We ran DFT (PBEsol) on Ru in Fm-3m (in biaxial tension in (111), equal strains in the plane, free along its normal) (remark: past the first instability in r2SCAN) and found that its mean in-plane true stress (at 4% biaxial strain) is 25.0 GPa, its mean in-plane true stress (at 6% biaxial strain) is 33.2 GPa, its mean in-plane true stress (at 8% biaxial strain) is 39.1 GPa, its mean in-plane true stress (at 10% biaxial strain) is 43.1 GPa, its mean in-plane true stress (at 12% biaxial strain) is 45.4 GPa and its mean in-plane true stress (at 14% biaxial strain) is 45.9 GPa.